First-principles data

ordered BiBr0.5I2.5 (Cm, No. 8), neutral Br interstitial, 24-atom cell, chemical potentials of the pure elements by MACE-MPA-0+D3(BJ) (machine-learned potential) -> energy of formation 0.21 eV
TaK3O8 (I-42m, No. 121), neutral K-site vacancy (4-fold site), 24-atom cell, chemical potentials of the pure elements by LDA (remark: doubtful: it includes the strain energy of another functional's geometry) -> energy of formation 4.43 eV
zinc-blende CdTe(110) slab, film thickness 16.1 Å by PBE -> surface energy 0.25 J/m^2
TiVCN (R3m), neutral H interstitial, 28-atom cell, from the pure elements by r2SCAN+rVV10 (remark: doubtful: it includes the strain energy of another functional's geometry) -> energy of formation 1.57 eV
Sr2BN2Br (R-3m, No. 166), O substitutional on Br, 1 out of 4 by PBEsol -> M_tot per cell 1 μB, max. atomic spin moment ms 0.221 μB
MgSi2 (R-3m, No. 166) by WC (remark: doubtful) -> density of states within about 0.4 eV of the Fermi energy 0.286 states/eV per atom
anti-Ruddlesden–Popper Bi2Ca4O by HSE06+D3(BJ) -> calculated Eg 1.40 eV
BiSeCl (Pnma) by HSE06@PBE -> calculated direct gap Eg,dir 2.277 eV
CSi3 (R3m) by GFN1-xTB (tight binding) -> density of states within about 0.4 eV of the Fermi energy 0.117 states/eV per atom
Ag2K2SiGeO6 (C2, No. 5) by PBEsol -> average electron effective mass 0.39 m_0
SnTaZrSe6 (P3m1, No. 156) by r2SCAN+D3(BJ) -> lattice parameter a 3.702 Å, lattice constant c 18.61 Å
CuSeS (Pmn21) by r²SCAN -> density of states within about 0.4 eV of the Fermi energy 0.455 states/eV per atom
ordered Nb0.5Ta0.5Si (Amm2, No. 38) by RPBE -> calculated Eg 0.00 eV
ordered HgSe0.5Te0.5(11-20) slab (R3m, No. 160), film thickness 9.1 Å by HSE03 -> ionization potential (IP) 5.46 eV
ZrTe5, neutral Te-site vacancy (next to 1 Te and 2 Zr) in a sheet, 36-atom simulation cell by PBE -> out-of-plane distance between the outermost atoms 5.577 Å, avg. 1NN radial relaxation around the defect (+ outward, − inward) -0.397 Å, largest displacement of a host atom 1.348 Å
α-quartz SiO2(0001) slab (P3221, No. 154), film thickness 12.7 Å by PBE+D3(BJ) -> electron affinity 4.12 eV [measured: SiO2 (phase not stated): electron affinity = 0.9 eV]